Calculated properties

PBE+D4 predicts that Bi5SbTe5Se [P3m1] has a mixing energy relative to Bi6Te5Se and Sb6Te5Se in the P3m1 structure of 6.470 meV per atom.